Simulation summary

formula & symmetry & system & functional & remark & defect formation enthalpy ΔHf [eV] \\
\hline
LaInO3 (lanthanum indate) & P21/m & neutral vacant oxygen site (Va_O) (site 3 of 3), 30-atom supercell, elemental reference states & r2SCAN & - & 4.09 \\
SrRhCoSi2 & I-4m2 & neutral rhodium-on-cobalt antisite (Rh_Co), 25-atom supercell, elemental reference states & AM05 & doubtful: it includes the strain energy of another functional's geometry & -1.07 \\
Fe6Co & R-3m & neutral vacant iron site (Va_Fe) (next to 8 Fe), supercell size: 28 atoms, chemical potential limit: Co-rich & PBEsol & - & 2.13 \\
In3GaTeS3 & Pm & neutral sulfur-on-tellurium antisite (S_Te), 32-atom supercell, elemental reference states & PBEsol & - & -0.73 \\
InGa6AlN8 & P3m1 & neutral interstitial nitrogen (N_i), 48-atom supercell, elemental reference states & r²SCAN+D3(BJ)-ATM & - & 4.16 \\
Ti2Pt2Pd & P4/mbm & neutral hydrogen in an interstitial position (H_i), 30-atom supercell, elemental reference states & PBEsol & - & -0.12 \\
BiSb3SeTe5 & - & neutral Te vacancy (site 2 of 5) in a sheet, 20-atom cell, from the pure elements & PET-OMAD-S+D3(BJ) (machine-learned potential) & - & 1.73 \\
Nb5MoC3N3 & P3m1 & neutral carbon-on-nitrogen antisite (C_N) (site 1 of 3), 48-atom supercell, elemental reference states & r2SCAN & - & 1.70 \\
Hf3GeO8 & P2/m & neutral vacant hafnium site (Va_Hf) (site 1 of 2), 24-atom supercell, elemental reference states & PBEsol & - & 16.91 \\
Sr2RuZnO6 & I4/m & neutral vacant oxygen site (Va_O) (6-fold site), 40-atom supercell, elemental reference states & GAM & doubtful: it includes the strain energy of another functional's geometry & 1.02 \\
TaNbCo5Ni & P4/mmm & neutral vacant cobalt site (Va_Co) (next to 8 Co and 4 Nb), 32-atom supercell, elemental reference states & r2SCAN & doubtful: the cells may be in different spin or electronic states, so their differences needn't come from the stated change & 0.99 \\
Ti3MnPt12 & P4/mmm & neutral vacant platinum site (Va_Pt) (site 3 of 5), 32-atom supercell, elemental reference states & r2SCAN & - & 2.09 \\